First-principles data

r²SCAN run on orthorhombic Na2Li2B2O5 [Cmcm] finished: average self-force constant of Na = 58 N/m, average self-force constant of Li = 89 N/m, average self-force constant of B = 635 N/m, average self-force constant of O = 339 N/m
r2SCAN + SOC run on orthorhombic BaAl2Si3O4N4 [Cmc2_1], electrons in the conduction band finished: peak relaxation-time-normalized power factor at 300 K = 3.1 ×10¹⁰ W/(m K² s), peak relaxation-time-normalized power factor at 600 K = 8.1 ×10¹⁰ W/(m K² s), peak relaxation-time-normalized power factor at 900 K = 14 ×10¹⁰ W/(m K² s)
r2SCAN+rVV10 run on orthorhombic K4EuP2S8 [Ibam], temperature: 300 K finished: cubic force at classical thermal amplitudes (% of harmonic) = 20, 100 × τ_4ph⁻¹/τ_total⁻¹ for heat-carrying modes = 22, coherence contribution to lattice thermal conductivity in percent = 41
r²SCAN run on tetragonal CaMnGe [P4/nmm] finished: direction-averaged coefficient of linear thermal expansion (CLTE) at 300 K = 14.1 ppm/°C, mean coefficient of linear thermal expansion from 300 to 1000 K = 14.6 ppm/°C, coefficient of thermal expansion at 300 K in the full quasiharmonic approximation = 15.0 ppm/°C, electronic part of the thermal expansion = -0.1 ppm/°C, Grüneisen parameter γ at 300 K = 1.28, thermal pressure slope αV·KT at 300 K = 2.3 MPa/K
HSE06 + SOC run on tetragonal ordered Mg2Ge0.5Si0.5 [P4/mmm] finished: relaxation-time-normalized electrical conductivity of the undoped crystal parallel to the a axis at 300 K = 0.00068 ×10¹⁸ per Ω m s, relaxation-time-normalized electrical conductivity of the undoped crystal parallel to the a axis at 600 K = 0.11 ×10¹⁸ per Ω m s, relaxation-time-normalized electrical conductivity of the undoped crystal parallel to the a axis at 900 K = 0.83 ×10¹⁸ per Ω m s, intrinsic electrical conductivity in the c direction divided by the relaxation time at 300 K = 0.00089 ×10¹⁸ per Ω m s, intrinsic electrical conductivity in the c direction divided by the relaxation time at 600 K = 0.13 ×10¹⁸ per Ω m s, intrinsic electrical conductivity in the c direction divided by the relaxation time at 900 K = 0.89 ×10¹⁸ per Ω m s
r2SCAN + SOC run on orthorhombic ordered BaTe0.2Se0.8 [Immm], valence-band holes finished: Seebeck coefficient S at T = 600 K and doping concentration 1e+18 cm⁻³ = 636 uV/K, Seebeck coefficient S at T = 600 K and doping concentration 1e+19 cm⁻³ = 440 uV/K, Seebeck coefficient S at T = 600 K and doping concentration 1e+20 cm⁻³ = 253 uV/K, Seebeck coefficient S at T = 600 K and doping concentration 1e+21 cm⁻³ = 99 uV/K
r²SCAN run on tetragonal Mo5Ge3 [I4/mcm] finished: molybdenum phonon band centre = 174 cm-1, germanium phonon band centre = 203 cm-1
r2SCAN+U run on MnGeO4 [Cmmm] finished: manganese phonon band centre = 353 cm-1, germanium phonon band centre = 275 cm-1, oxygen phonon band centre = 516 cm-1
r²SCAN run on 3R-WSe2 finished: NLO coefficient d_powder = 15.1 pm/V, maximum SHG coefficient d for parallel pump and harmonic polarizations = 20.5 pm/V, Miller's delta = 0.012 pm/V
r2SCAN+U run on monoclinic Sr2Mn(OH)6 [P2_1/c] finished: strontium phonon band centre = 128 cm-1, manganese phonon band centre = 189 cm-1, oxygen phonon band centre = 338 cm-1, hydrogen phonon band centre = 1647 cm-1
r2SCAN+rVV10 run on pentahydrite (MgSO4·5H2O) finished: u_rms(Mg) along a at 298 K = 0.111 Å, √⟨u_b²⟩ of Mg at 298 K = 0.113 Å, rms displacement of Mg along c at 298 K = 0.105 Å, u_rms(H) along a at 298 K = 0.187 Å, √⟨u_b²⟩ of H at 298 K = 0.190 Å, rms displacement of H along c at 298 K = 0.188 Å
r2SCAN and r2SCAN+rVV10 run on Sn2SeS [P21/m] finished: high-frequency dielectric constant = 13.9, ionic contribution to the dielectric constant = 15.4, n = 3.72, birefringence Δn = 0.254, sub-bandgap reflectance = 0.332, αe = 20.1 Å³ per formula unit